Calculated properties

formula & symmetry & case & method & formation energy [eV] \\
\hline
SrMg$_2$Pd & Cmcm, orthorhombic & neutral Sr monovacancy (V$_{Sr}$), 32-atom cell, from the pure elements & DFT-r2SCAN & 2.19 \\